Rb$_2$SrV$_3$F$_{12}$ in C2/m / r²SCAN+U / electron m* at 16° relative to the a–b plane normal: 3.4 m0 / electron effective mass along the b axis: 11 m0
HfZrON$_2$ in I4mm / DFT-r2SCAN / shear modulus of elasticity: 42.9 GPa / Young's modulus (Y): 118 GPa / Poisson's ratio ν: 0.38 / ρ: 5.94 g/cc / bulk modulus under hydrostatic loading: 161 GPa / A$_U$: 3.3
Pd$_2$Zn$_{13}$ in C2/m / DFT-r2SCAN / width of the hyperbolic region: 0.00 eV / avg. Im ε$_{inter}$ for λ from 800 to 2500 nm: 55
C$_{10}$H$_{12}$AgAsF$_6$N$_4$ in C2/c / r²SCAN+rVV10 shifted to the HSE06 gap / optical absorption edge at 1 μm⁻¹ (direct transitions only): 4.10 eV / calculated absorption edge offset above E$_g$: 0.09 eV / optical absorption edge at 10 μm⁻¹ (direct transitions only): 4.16 eV / absorption coefficient at 589 nm from direct transitions: 0.00 per μm / limiting efficiency of a 0.5-micrometre-thick solar cell based on the direct absorption spectrum: 0.0 %